First-principles data

compound & symmetry & case & functional & remark & VBM depth below vacuum [eV] \\
\hline
Ga$_4$NP$_2$Sb & P3m1, trigonal & (11-20) facet, 9.5 Å film & GGA-PBEsol & - & 4.65 \\
AgBSe2 & - & neutral Se vacancy (4-fold site) in a sheet, 32-atom cell & HSE12 & doubtful & 6.14 \\
carbon nitride imide (HC$_2$N$_3$) & - & (110) facet, 7.7 Å film & r2SCAN+D3(BJ)-ATM & - & 6.82 \\
ordered Sc$_{0.5}$Ga$_{0.5}$N & Cm, monoclinic & (010) facet, 8.4 Å film & SG4 & - & 4.07 \\